DFT results

V_O–H complex near the a-Al2O3/a-SiO2 interface, depth in a-Al2O3 = 1.2 Å, relative to interface 2
functional: HISS
remark: one site in one model; the same calculation in HSE06 missed its lab check
E_t − E_v (+1/-1), a-Al2O3: 4.92 eV